Computed values

Within harmonic transition-state theory on optB88-vdW//rev-vdW-DF2, the reaction CH2CH(CH2)O* → CH2CHCH2* + O* on Ir(111) (remark: the same calculation in rev-vdW-DF2 missed its lab check on barriers) is found to have a log₁₀ of the forward rate constant kf (s⁻¹) at 200 °C of 2.0, a log₁₀ of the forward rate constant kf (s⁻¹) at 300 °C of 4.0, a log₁₀ of the forward rate constant kf (s⁻¹) at 400 °C of 5.5 and a log10(k_rev/s⁻¹) at 300 °C, per site at unit coverages of -0.4.
Within DFT-r2SCAN, rhombohedral trinickel diselenide [R32] is found to have a lattice parameter a (hexagonal setting) of 5.979 Å and a hexagonal lattice constant c of 7.205 Å.
One He atom in fluorine-doped silicate glass (SiOF) with 7 at% F (Si36F8O68 supercell) was studied in r2SCAN on r2SCAN+rVV10 geometries (remark: not checked against measurements; the glass is a bond-switching model), where its median of ETS − E_gas for permeation over 5 cells (TS: highest point of the easiest path through the glass, gas: free-gas reference state) equals 0.19 eV and its median migration energy Em of 5 model cells (deepest site to the peak of the lowest-barrier path across the glass) equals 0.20 eV.
Within r2SCAN-D4//ωB97X-D3(BJ), the gas-phase dissociative ionization e⁻ + HfCl3(NEt2) → HfCl3⁺ + NEt2 + 2 e⁻ (remark: not checked against measurements) is found to have a thermodynamic energy threshold E_thr at 0 K of 11.80 eV.
SOCl2 on unpassivated TiN(100) (not dissociated, surface concentration 0.86E14 cm-2) was studied in r2SCAN+rVV10 (remark: partly dissociated, with a bond stretched by over 18%; at best metastable, as a reacted form is lower in r2SCAN+rVV10), where its adsorption-induced deformation energy of the surface equals 0.86 eV, its adsorbate distortion energy equals 2.32 eV, its interaction energy of the strained adsorbate and surface in the distortion/interaction analysis equals -7.38 eV, its Ec^nl contribution to E_ads equals -0.43 eV, its adsorption ΔZPE equals -0.01 eV and its top harmonic vibrational wavenumber of the adsorbate equals 911 1/cm.
the dissociation of adsorbed COOH into adsorbed CO2 and H on the Al/Ni-terminated NiAl(110) surface was studied in RPBE//rev-vdW-DF2, where its forward activation barrier from the adsorbed reactant equals 1.26 eV.
Within DFT-HSE06, Ta on W's site beside an adatom of H in free-standing monolayer 2H-WS2 (remark: the same atoms are lower as another defect; a charge is only barely stable; such values missed their lab check) is found to have an acceptor ionization energy (0/-1) of 2.34 eV, an E_CBM - E(0/-1) of 0.02 eV and a CTL (0/-1) w.r.t. vacuum of -3.77 eV.
Within transition-state theory on optB88-vdW//r2SCAN+rVV10, the reaction [C4H9S]* + CoCp2 → C5H5* + [C4H9S]Co(C5H5) (CoCp2 = bis(cyclopentadienyl)cobalt) at a full inhibitor layer of butanethiol (bound by BuSH → C4H9S* + ½ H2; 6.1 per nm²), less one molecule per cell, on bare (111) face of copper (A = 1.48 nm², P = 10 Pa) (remark: not checked against measurements; a lower path may exist; an inhibitor lifts off the surface, over an unknown barrier; an unconfirmed saddle; the separated products may be too high; with estimated vibrations) is found to have a log10(net TOF / s⁻¹) at 150 °C, without competing reactions of -25.0, a log10(net TOF / s⁻¹) at 250 °C, without competing reactions of -20.4 and a log10(net TOF / s⁻¹) at 350 °C, without competing reactions of -17.3.
the oxidation of the Ge-H bond in the SiGe cluster model GeH2(SiH3)-H by aqueous peracetic acid (oxidation in a single elementary step, 1 molar etchant, 3 more waters included explicitly) was studied in PBE0-D3(BJ)/SMD//B3LYP-D4 (remark: this method missed its lab check; the change with temperature is unreliable; B3LYP-D4 and ωB97M-V disagree, so the saddle may be misplaced; ωB97M-V's barriers for Ge and SiGe are far above those from measured etch rates), where its per-bond log10 TST rate (rate in s⁻¹) for 1 M etchant at T = 80 °C equals -3.9.
the 180° domain wall on (21-30) in wurtzite ZnS (an IDB* with a kink every 2½ cells, whose step moves those kinks) was studied in r2SCAN+rVV10 (remark: not checked against measurements; small changes of the gap are unreliable), where its calculated band gap Eg (of a single domain, on the supercell's k-mesh) equals 2.78 eV, its calculated band gap Eg (with the walls, on the supercell's k-mesh) equals 2.81 eV, its valence band edge relative to the single-domain value equals 0.00 eV and its conduction band minimum relative to that of a single domain equals 0.03 eV.
Within r2SCAN+rVV10//rev-vdW-DF2, the removal of one Cl from adsorbed cyclopentadienyltitanium trichloride by Al(CH3)2Cl* to give CpTiCl2* and Al(CH3)2Cl2* on Al-terminated Al3Ti(110) (remark: this method puts whole depositions too far uphill; may include the slab's own magnetism; an adsorbate has partly split) is found to have a surface reaction energy ΔE, each adsorbate in its own cell of -1.00 eV.
Within RPBE, a 4-atom Al cluster on bare β-Mo2N(001) (unreacted with the surface) (remark: the same calculation in r2SCAN+rVV10 missed its lab check) is found to have an energy of the heaped or upright form less the flat-lying form of 0.84 eV.